Computed values

Formula & Case & Method & SiBr displacement along the outward normal at t = 82.05 fs [Å] & SiBr displacement along the outward normal at t = 96.02 fs [Å] & SiBr displacement along the outward normal at t = 110.94 fs [Å] & SiBr displacement along the outward normal at t = 123.7 fs [Å] & SiBr displacement along the outward normal at t = 139.19 fs [Å] \\
\hline
Si(100)(2×1) with H–Si–Si–H dimers after replacement of H by Br to a coverage of 6.8 × 10¹⁴ atoms/cm² & recoil ejection of SiBr from the surface, kick along the outward normal to the group SiBr as a whole, which has 3 Si-Si bonds to the surface and whose Si lies 2.10 Å below the highest atom, 1.18 nm² cell at 0 K, one trajectory after a recoil of 16.44 eV & r²SCAN molecular dynamics & 3.58 & 4.07 & 4.58 & 5.02 & 5.54 \\